Computed values

| Crystal | Symmetry | Theory | Remark | Bulk modulus K [GPa] |
|---|---|---|---|---|
| TiNi$_{8}$ | #139 | DFT-PBEsol | - | 223 |
| Ca$_{2}$Pd$_{3}$Ga | #166 | DFT-PBEsol | - | 99 |
| Ag3RhPt5 | Fmm2 | PET-OMAD-S (machine-learned potential) | - | 203 |
| Zr$_{5}$Rh$_{4}$Cu | #123 | PET-OMAD-S (machine-learned potential) | - | 153 |
| Sr$_{5}$Ga$_{2}$ | #15 | PET-OMAD-S (machine-learned potential) | - | 19 |
| Y$_{3}$FeAl$_{3}$Sn$_{2}$ | #189 | PET-OMat-S (machine-learned potential) | - | 71 |
| HgZn$_{3}$S$_{4}$ | #38 | PET-MAD-S 1.6+D3(BJ) (machine-learned potential) | - | 72 |
| SrCaSiGeN$_{2}$ | #6 | PET-OMat-S (machine-learned potential) | - | 73 |
| Mo$_{4}$N$_{3}$ | #44 | PET-MAD-S 1.6 (machine-learned potential) | - | 287 |
| CdHgZnS3 | P21 | DFT-PBEsol | - | 66 |
| RuAl$_{12}$ | #204 | PET-OMat-S (machine-learned potential) | - | 90 |
| GaSnBi | #8 | DFT-PBEsol | doubtful: the k-mesh, or the interpolation on it, may be too coarse | 55 |
| NdAlGe$_{2}$ | #164 | MACE-MPA-0 (machine-learned potential) | - | 69 |
| LaNiRuGe$_{2}$ | #22 | DFT-PBEsol | - | 125 |
| RhPt3Zn4 | P4/mmm | DFT-PBEsol | - | 205 |
| YScAlInN$_{4}$ | #8 | SevenNet-0 (machine-learned potential) | - | 184 |